DFT results

BNOSr [No. 161] was studied in hybrid DFT (HSE06), where its magnetic moment equals 0.00 μB per atom.